Simulation summary

revTPSS predicts that tetragonal AgCo₂Ni in P4mm has a net magnetization of 1.02 μB/atom. DFT-LDA gives rhombohedral Mn₂SbBr in R3m a net magnetization of 0.02 μB/atom. rSCAN predicts that Co2Ni in P-3m1 has a net magnetization of 1.42 μB/atom. DFT (PBEsol) gives orthorhombic Cs₂CoSe₂ in Ibam ((100)-plane biaxial strain: +1.6%, cell clamped out of plane) (remark: not the ground state) a net magnetization of 0.60 μB/atom. DFT (PBE) predicts that CsCl-type FeAl (+0.8% isotropic strain within the (001) plane) has a net magnetization of 0.36 μB/atom. PBE+U gives tetragonal K₃MgCo₂F₉ in P4/mmm a net magnetization of 0.00 μB/atom. revPBE gives Cd4MnSe5 in R3m a net magnetization of 0.50 μB/atom. DFT (PBEsol) predicts that rhombohedral AlBiFe₂O₆ in R3 (uniaxial strain ∥ [0001]: +3%, transverse dimensions constant) has a net magnetization of 0.00 μB/atom. DFT (PBE) predicts that tetragonal Sr₃HfRuO₇ in I4mm (+0.8% isotropic strain within the (001) plane) (remark: doubtful) has a net magnetization of 0.18 μB/atom. r2SCAN meta-GGA gives ZnNi₂O₄ spinel (in the ferromagnetic phase) a net magnetization of 0.29 μB/atom. DFT-LDA gives tetragonal MnCo₂Pd in P4mm (remark: doubtful: it relaxed to a cell whose proportions differ from the given one's by over 8%) a net magnetization of 0.45 μB/atom. r2SCAN meta-GGA predicts that Co2ZrWO8 in Amm2 (remark: not the ground state) has a net magnetization of 0.67 μB/atom. DFT (PBEsol) predicts that ZnMn2Se4 in Fd-3m (-1% biaxial strain in the (001) plane) has a net magnetization of 1.05 μB/atom. PBE+U predicts that monoclinic Lu₂CoSi₄O₁₂ in C2/m has a net magnetization of 0.16 μB/atom. DFT (PBEsol) predicts that cubic Pt₂MnGa in Fm3̄m has a net magnetization of 1.01 μB/atom. PBE+U predicts that tetragonal CaGd₄Pd₂Zn in I4/mcm has a net magnetization of 3.90 μB/atom. DFT (PBE) predicts that orthorhombic FePt₃Ni₂ in Pmmm (+1.5% isotropic strain within the (001) plane) (remark: doubtful) has a net magnetization of 0.91 μB/atom. PBE+D3(BJ) gives NiCdO4 in Amm2 (at 5 GPa) a net magnetization of 0.04 μB/atom. optB88-vdW predicts that trigonal WVSeTe₃ in P3m1 ((0001)-plane biaxial strain: +2.4%, cell clamped out of plane) has a net magnetization of 0.16 μB/atom. r2SCAN+D3(BJ)-ATM predicts that orthorhombic VW₂NbS₈ in Pmm2 (+0.8% isotropic strain within the (010) plane) has a net magnetization of 0.15 μB/atom. HSE06 hybrid DFT predicts that rhombohedral ScLaBiFeO₆ in R3 (+2.4% isotropic strain within the (0001) plane) has a net magnetization of 0.50 μB/atom. DFT (PBEsol) predicts that ZrCrN2 in P4/mmm (on the lattice of ZrTiN2) has a net magnetization of 0.72 μB/atom. SCAN gives cubic MoO₂ in Fm3̄m a net magnetization of 0.67 μB/atom. r2SCAN meta-GGA gives BaCaMn2Bi4 in P4mm (+2% biaxial strain in the (100) plane) (remark: not the ground state) a net magnetization of 1.10 μB/atom.